compound & symmetry & method & ρ$_{calc}$ [g/cm3] & energy relative to competing phases [meV/atom] & atomization energy per atom [eV per atom] & N(E$_F$) [per eV per atom] \\
\hline
monoclinic Pt$_2$IrO$_6$ & P2/m, No. 10 & r²SCAN & 11.72 & 8 & 4.67 & 0.17 \\